{"compound": "GaGe2Bi", "system": "(110) film, about 8 Å thick", "method": "PBEsol", "density of states within about 0.2 eV of the Fermi level [states/eV per atom]": 0.221}
{"compound": "(010) La₆PAs₅ surface", "space_group": "C2/m", "system": "19.4 Å thick layer", "method": "r2SCAN", "density of states within about 0.2 eV of the Fermi level [states/eV per atom]": 0.148}